First-principles data

DFT (PBEsol) gives CdSnGe2As4 (I-4) (remark: doubtful: the cell and its end members may not have kept one structure) a ΔE_mix vs. I-42d CdGeAs2 and I-42d SnGeAs2 of 41.01 meV/atom.